Computed values

Calculations on the vanadium niobium oxide VNbO5 (Pm) with PET-OMat-S+D3(BJ) (machine-learned potential) (remark: without LO-TO splitting) yield a highest-frequency Γ mode without LO–TO splitting of 823 cm⁻¹.

Calculations on Na2PdI6 (Fm-3m) with r²SCAN (remark: without LO-TO splitting) yield a highest-frequency Γ mode without LO–TO splitting of 206 cm⁻¹.